{"compound": "La2Ni2Ga", "space_group": "C2/c, no. 15", "system": "(010) surface, 5.5 Å film", "method": "GGA-PBEsol", "work function [eV]": 2.71}
{"compound": "BaZn2Sb2", "space_group": "Pnma, no. 62", "system": "(010) surface, 9.0 Å film", "method": "DFT-LDA", "remark": "doubtful: it includes the strain energy of another functional's geometry", "surface energy [J/m²]": 0.71}
{"compound": "Hg4S2SeTe", "space_group": "Pmm2, no. 25", "system": "neutral S self-interstitial, 32-atom cell", "method": "r2SCAN meta-GGA", "calculated widest gap near the Fermi level [eV]": 0.272, "calculated gap between filled and empty levels [eV]": 0.272}
{"compound": "CaCu2Si", "space_group": "R-3m", "system": "(10-10) surface, 3.5 Å film", "method": "DFT-LDA", "remark": "doubtful", "work function [eV]": 3.53}
{"compound": "VPt4SSe9", "space_group": "P3m1", "system": "As substituting for Se (site 8 of 9), 1 in 27", "method": "PBEsol+DMFT", "largest lasting moment of a d shell in the paramagnet [μB]": 1.587, "largest instantaneous moment of a d shell [μB]": 2.228}
{"compound": "wolframite-type InVO4", "space_group": "P2/c", "method": "GW (G0W0 from r2SCAN)", "calculated widest gap near the Fermi level [eV]": 3.061, "calculated gap between filled and empty levels [eV]": 3.061}
{"compound": "PuRh3", "space_group": "Pm-3m, no. 221", "system": "neutral Pu monovacancy, 32-atom cell, Pu-rich", "method": "r2SCAN meta-GGA", "remark": "doubtful: it includes the strain energy of another functional's geometry", "formation energy [eV]": -13.82}
{"compound": "Ti4CuGaN2", "space_group": "P-6m2, no. 187", "system": "(11-20) surface, 7.4 Å film", "method": "GGA-PBEsol", "surface energy [J/m²]": 2.24}
{"compound": "BaNi2Ge", "space_group": "R-3m", "method": "SG4", "density of states within about 0.4 eV of the Fermi level [states/eV per atom]": 0.716}
{"compound": "KLaSiSe4", "space_group": "P21", "system": "neutral K vacancy, 28-atom cell, from the pure elements", "method": "HSE06 hybrid DFT", "remark": "doubtful: it includes the strain energy of another functional's geometry", "formation energy [eV]": 4.03}
{"compound": "Nb2CoSi2", "space_group": "C2/m, no. 12", "system": "Pt atom occupying a Co lattice site, 1 in 6", "method": "GGA-PBEsol", "density of states within about 0.4 eV of the Fermi level [states/eV per atom]": 0.539}
{"compound": "TaCoNi", "space_group": "I4mm, no. 107", "system": "(100) surface, 4.7 Å film", "method": "DFT-LDA", "remark": "doubtful: it includes the strain energy of another functional's geometry", "surface energy [J/m²]": 3.55}
{"compound": "In6Ga2TeSe7", "space_group": "Cm, no. 8", "system": "ultrathin sheet, 1 layer", "method": "r2SCAN+D3(BJ)", "cleavage energy [J/m²]": 0.26}
{"compound": "CsOsNO3", "space_group": "Pnma, no. 62", "system": "Cl atom occupying an O lattice site (3-fold site), 1 in 12", "method": "CAM-B3LYP", "calculated gap between filled and empty levels [eV]": 5.239, "net spin moment of the cell [μB]": 1, "largest spin moment on one atom [μB]": 0.323}
{"compound": "CaCr2O6", "space_group": "C2/m, no. 12", "system": "Sc atom occupying a Ca lattice site, 1 in 4", "method": "r2SCAN meta-GGA", "net spin moment of the cell [μB]": 8.999, "largest spin moment on one atom [μB]": 1.339}
{"compound": "Ta3Nb2Fe", "space_group": "Cmmm, no. 65", "method": "MACE-MPA-0 (machine-learned potential)", "remark": "without LO-TO splitting", "highest zone-center phonon [cm⁻¹]": 205}
{"compound": "ZnGaNO", "space_group": "Pmc21, no. 26", "system": "(010) surface, 11.2 Å film", "method": "r2SCAN meta-GGA", "electron affinity [eV]": 4.49}
{"compound": "Pd4SeS7", "space_group": "P3m1, no. 156", "method": "rMS-RPBEl", "remark": "doubtful: it includes the strain energy of another functional's geometry", "formation energy [eV per atom]": -0.07}
{"compound": "In2TeSe", "space_group": "P63mc, no. 186", "method": "r2SCAN+D3(BJ)", "hole mass (harmonic mean over directions) [m_e]": 0.182}
{"compound": "Zr2VTe6", "system": "ultrathin sheet", "method": "TM", "density of states within about 0.4 eV of the Fermi level [states/eV per atom]": 0.517, "spin polarisation near the Fermi level [%]": 38.19, "largest spin moment on one atom [μB]": 1.461}
{"compound": "MgSi2O5", "space_group": "Cmcm, no. 63", "system": "(001) surface, 4.8 Å film", "method": "HSE06 hybrid DFT", "ionization energy [eV]": 8.22}
{"compound": "Pb3SnS3Se", "space_group": "Cm, no. 8", "system": "neutral Pb antisite on the Sn site (next to 6 S), 48-atom cell, from the pure elements", "method": "SevenNet-l3i5 (machine-learned potential)", "formation energy [eV]": -0.25}
{"compound": "PtNi2B", "space_group": "Cmcm", "method": "PET-OMat-S (machine-learned potential)", "volume [Å³ per atom]": 10.7}
{"compound": "YGe2NbO6", "space_group": "Amm2", "method": "r2SCAN+D3(BJ)-ATM", "formation energy [eV per atom]": -2.38}